DFT results

formula, system, method, remark, result
tetragonal (P42/nmc) HfO2 with Si on 6.25% of the cation sites and Sn on 6.25% of the cation sites, "stress-free, one quasi-random Hf28Si2Sn2O64 cell", r2SCAN+rVV10, "the tetragonal cell is distorted, and is tetragonal only on average", CN_eff(Si) 4.0; mean bond length at Si sites 1.657 Å; CN_eff(Hf) 6.3; mean bond length at Hf sites 2.118 Å; CN_eff(Sn) 6.2; mean bond length at Sn sites 2.091 Å
centrosymmetric orthorhombic (Pbcn) HfO2 with Si dopants on 3.12% and Ti dopants on 3.12% of the metal sites, "zero external stress, random alloy modelled by one Hf30SiTiO64 SQS", r2SCAN+rVV10, -, CN_eff(Si) 5.8; mean bond length at Si sites 1.833 Å; CN_eff(Hf) 5.8; mean bond length at Hf sites 2.079 Å; CN_eff(Ti) 5.7; mean bond length at Ti sites 1.966 Å